Computed values

LDA gives Ti (No. 225) an elastic stiffness c44 of 57.93 GPa.
PET-MAD-S 1.6 (machine-learned potential) predicts that ordered Hg₀.₅Zn₀.₅Se₀.₅Te₀.₅ (No. 156) has an elastic stiffness c44 of 15.10 GPa, a Poisson's ratio (Hill) of 0.326, a vL (polycrystal) of 3.257 km/s, a polycrystalline transverse sound velocity of 1.655 km/s and a θD^el of 179.7 K.
PBE predicts that Sn (I4/mmm) (remark: doubtful) has an elastic stiffness c44 of 16.50 GPa, a Poisson's ratio (Hill) of 0.280, a theoretical Vickers hardness (Hv, empirical model) of 2.502 GPa, a vL (polycrystal) of 3.294 km/s, a polycrystalline transverse sound velocity of 1.821 km/s and a θD^el of 177.4 K. Experiment gives Sn (I41/amd) a Poisson's ratio of 0.33 (293 K, annealed), a Vickers hardness of 7 kgf/mm² (microhardness), a transverse speed of sound of 1594 m/s (293 K) and a Debye temperature of 196 K (calorimetric). Experiment gives Sn (white, I41/amd) a longitudinal speed of sound of 3.3 km/s (298 K).
PET-OMat-S (machine-learned potential) gives ordered Ga₀.₂Sc₀.₈N (No. 160) an elastic stiffness c44 of 35.20 GPa.